DFT results

| compound | case | functional | remark | forward barrier E<sub>a</sub>,fwd, referenced to the adsorbed reactant [eV] |
|---|---|---|---|---|
| reaction Ru(cymene)(chd)* → Ru(cyclo[CH2CHCHCHCHCH])(cymene)* + H* on Ru(0001) precovered with 5.0 H per nm² | 1.59 nm² cell, chd: 1,3-cyclohexadiene, cymene: p-cymene | RPBE//rev-vdW-DF2 | the search may have missed a lower arrangement of the layer; the reactant is unbound in this method, so this means little | 0.13 |
| decomposition of adsorbed CH<sub>3</sub>C(CH<sub>2</sub>)(CH<sub>3</sub>)N to adsorbed CH<sub>3</sub>C(CH<sub>3</sub>)N and adsorbed CH<sub>2</sub> on the Mo(110) surface | - | optB88-vdW//rev-vdW-DF2 | the same calculation in rev-vdW-DF2 missed its lab check | 0.57 |
| CH<sub>2</sub>C* dissociation to CHC* + H* at the (111) surface of rhodium | - | r2SCAN+rVV10//rev-vdW-DF2 | the same calculation in rev-vdW-DF2 missed its lab check; the slab's lower magnetic state isn't used | 1.17 |